Simulation summary

compound	symmetry	system	functional	remark	result
monoclinic HfO2	P21/c	S on O's site next to a vacancy of O, on the O site with 3 Hf neighbours at a mean 2.08 Å and the O site with 3 Hf neighbours at a mean 2.08 Å, net spin 1 μB at charge -1 and 0 μB at charge -2	DD-r2SCAN	it has rearranged away from the named sites; one charge is never the lowest (negative U); the host also self-traps holes; such values missed their lab check	E$_{em}$ for hole capture at q = -2 (vertical, if radiative) 5.13 eV
anatase TiO$_2$	I4$_1$/amd, tetragonal	O-site N ($\mathrm{N_{O}}$), spin magnetic moments of 0 and 1 μB in charge states +5 and +4, respectively	DFT (r2SCAN)	it has rearranged away from the named sites; one charge is never the lowest (negative U); the host also self-traps holes; such energies were too low in their lab check	E$_{em}$ for hole capture at q = +4 (vertical, if radiative) 0.12 eV
m-ZrO$_2$	-	N interstitial defect ($\mathrm{N_{i}}$), spin magnetic moments of 1 and 0 μB in charge states +2 and +1, respectively	hybrid DFT (HSE06)	the host also self-traps holes; such energies were too low in their lab check	E$_{em}$ for hole capture at q = +1 (vertical, if radiative) 0.37 eV; vertical photoionization energy for hole emission from charge state +2 4.18 eV
wurtzite AlN	P63mc	S on N's site next to a vacancy of Al, net spin 3 μB at charge +1 and 2 μB at charge 0	HISS	the spin is unsure; such values missed their lab check	vertical emission energy for radiative capture of an electron by the defect in charge state +1 3.66 eV; Franck-Condon photoionization energy for electron release from charge 0 5.44 eV; E$_{em}$ for hole capture at q = 0 (vertical, if radiative) 1.18 eV; vertical photoionization energy for hole emission from charge state +1 2.96 eV
hexagonal La$_2$O$_3$	-	O-site N ($\mathrm{N_{O}}$), N↑ − N↓ equivalent to 1 μB at q = +4 and 2 μB at q = +3, higher-lying local minimum at q = +4	HISS	may be a broken-symmetry spin state; one charge is never the lowest (negative U); such values missed their lab check	vertical emission energy for radiative capture of an electron by the defect in charge state +4 4.02 eV